An O atom (neighbours Ga at 1.75 Å (which has 4 O), Zn at 1.90 Å (4 O), In at 2.16 Å (4 O); 3.3 Å from the defect) at an O vacancy holding one H (charge -1; as H on metal; the missing O was bonded to 2 In and 2 Zn; nearest metals In at 1.7 Å, Zn at 1.8 Å, In at 2.1 Å, Zn at 2.3 Å and Ga at 3.4 Å) in InGaZnO4 in a low-density amorphous state at 5.24 g/cm³ was studied in r²SCAN (remark: not checked against measurements; a learned potential made the glass; it may ionize in a larger cell; metals trap two of the electrons, and in HSE06 such forms are almost never as stable as charge +1; without the cell's charged background, about 0.2 eV higher per unit of positive charge; with the core hole its sign may differ), where its initial-state ΔBE(O 1s) vs. the O mean in the defect-free film equals -0.53 eV and its initial-state contribution to the O 1s binding energy shift, referenced to the same atom with no defect present equals -0.47 eV.